{"formula": "Cu_Ni at the (101) twin boundary of MnP-type NiSi", "case": "most stable site, one solute atom per 1.01 nm²", "xc": "DFT (r2SCAN)", "distance between the copper solute and its closest silicon neighbor [Å]": 2.31, "distance between the copper solute and its closest nickel neighbor [Å]": 2.53, "Bader charge of solute Cu [e]": -0.05, "Voronoi volume of the Cu solute [Å^3]": 13.5}